Calculated properties

Calculations on CaNi4Sn2 (I4/mcm) with HSEsol yield a near-Fermi-level density of states (DOS, window half-width ≈ 0.4 eV) of 0.403 states/eV per atom. With DFT-PBEsol, we obtain for a neutral Rh-on-Ga antisite (RhGa) (5-fold site) in LaRhGa₃ (I4mm) (supercell of 25 atoms) a near-Fermi-level density of states (DOS, window half-width ≈ 0.4 eV) of 0.584 states/eV per atom. Calculations on V₅GaGe₂ (C2/c) with DFT-r2SCAN yield a near-Fermi-level density of states (DOS, window half-width ≈ 0.4 eV) of 0.768 states/eV per atom. With DFT-r2SCAN, we obtain for TaMoC₂ (P6̄) a near-Fermi-level density of states (DOS, window half-width ≈ 0.4 eV) of 0.296 states/eV per atom. Calculations on Ti on the Nb site (TiNb) in NbRu₂Ni (P4/mmm) (1 of 8 replaced) with DFT-r2SCAN yield a near-Fermi-level density of states (DOS, window half-width ≈ 0.4 eV) of 0.797 states/eV per atom. With DFT-r2SCAN, we obtain for NiAuSn₄ (P4/mmm) a near-Fermi-level density of states (DOS, window half-width ≈ 0.4 eV) of 0.422 states/eV per atom. With DFT (LDA), we obtain for Ag on the Ru site (AgRu) in TaMn₄Ru (F4̄3m) (1 of 4 replaced) (remark: doubtful: the average over energy may be far from the value at the Fermi level itself, and can even change the other way) a near-Fermi-level density of states (DOS, window half-width ≈ 0.4 eV) of 1.290 states/eV per atom. With DFT-HSE06, we obtain for Sb on the Si site (SbSi) (next to 1 Mo, 5 Si and 4 W) in TaW₂Mo₂Si₁₀ (I4/mmm) (x_Sb = 2.5%) a near-Fermi-level density of states (DOS, window half-width ≈ 0.4 eV) of 0.116 states/eV per atom. With DFT-HSE06, we obtain for Sc₁₀Sb₅As₃Se₂ (Pm) a near-Fermi-level density of states (DOS, window half-width ≈ 0.4 eV) of 0.237 states/eV per atom and an energy of mixing ΔE_mix (reference states: Sc₅Sb₄Se and Sc₅As₄Se, both in space group I4/m) of 24.02 meV per atom. Calculations on Pd substituting for Ni (next to 12 Ni) in Ni3Cu3Al2 (P3m1) (16.7% Pd) with DFT-PBEsol yield a near-Fermi-level density of states (DOS, window half-width ≈ 0.4 eV) of 0.804 states/eV per atom, a spin polarization near the Fermi level of -26.18 %, a net spin magnetic moment per cell of 1.819 μB and a largest atomic spin magnetic moment of 0.598 μB. With PBEsol+SOC, we obtain for Y₃Pt₂Au₃ (P31m) a near-Fermi-level density of states (DOS, window half-width ≈ 0.4 eV) of 0.564 states/eV per atom. With DFT-HSE06, we obtain for Pb on the Sb site (PbSb) in PdNiSb (F4̄3m) (1 of 8 replaced) a near-Fermi-level density of states (DOS, window half-width ≈ 0.4 eV) of 0.475 states/eV per atom.